First-principles data

At the HSE06 level, MgCdZnTe3 (R3m) shows a formation enthalpy of -0.74 eV/atom. At the PBEsol level, Al2 Mo1 Ti1 (Imm2, orthorhombic) shows a formation enthalpy of -0.27 eV/atom. According to PBEsol, Cs1 In1 Te2 (I-4m2, tetragonal) has a formation enthalpy of -0.66 eV/atom. According to PET-OMAD-S (machine-learned potential), ordered AlP0.5As0.25Sb0.25 (I-4, tetragonal) has a formation enthalpy of -0.40 eV/atom. According to PBEsol, Bi2 In3 Si2 (C2/m, monoclinic) has a formation enthalpy of 0.19 eV/atom. At the PET-OMat-S (machine-learned potential) level, Sn3Ge5 (I-42m) shows a formation enthalpy of 0.18 eV/atom. At the WC level, YLuB2 (P-1) (remark: doubtful: it includes the strain energy of another functional's geometry) shows a formation enthalpy of -0.43 eV/atom. At the r²SCAN level, Bi1 Zr3 (P63/mmc, hexagonal) shows a formation enthalpy of -0.23 eV/atom.